Simulation summary

compound, symmetry, case, theory, remark, result
Br3CsCu2, "Cmcm, No. 63", -, revTPSS, -, m_h* (harmonic average over directions) 2.176 m_0
Mn2O6TiZr, "R3, No. 146", -, DFT (LDA), -, m_h* (harmonic average over directions) 2.502 m_0; largest local spin magnetic moment μ_spin 4.193 μ_B
Mo3S8W, "P-6m2, No. 187", -, rev-vdW-DF2, -, m_h* (harmonic average over directions) 0.789 m_0; Hill-averaged shear modulus G_H 41.39 GPa; E_Hill 100.4 GPa; C11 228.7 GPa; C12 55.29 GPa
C6GeSi5, "P3m1, No. 156", uniaxial strain ε = +1.5% along [11-20], DFT-PBEsol, -, m_h* (harmonic average over directions) 0.587 m_0; ΔE vs. the undeformed cell 3.152 meV/atom; uniaxial normal stress (compression negative) 6.490 GPa
tribarium tungstate, "R-3, No. 148", -, DFT-PBEsol, doubtful, m_h* (harmonic average over directions) 3.901 m_0
CdPbSSe, "P3m1, No. 156", -, DFT-PBE, -, m_h* (harmonic average over directions) 0.707 m_0
Hf2N2O, C2/c, -1% biaxial strain in the (001) plane, DFT-PBEsol, -, m_h* (harmonic average over directions) 0.670 m_0; ΔE vs. the undeformed cell 3.847 meV/atom; average in-plane stress (tensile positive) -4.927 GPa
cubic perovskite strontium zirconate, -, -, DFT-PBEsol, doubtful, m_h* (harmonic average over directions) 1.237 m_0